| Crystal | Space group | Functional | Theoretical bandgap [eV] |
|---|---|---|---|
| K2LiTlCl6 | No. 225 | r²SCAN | 2.12 |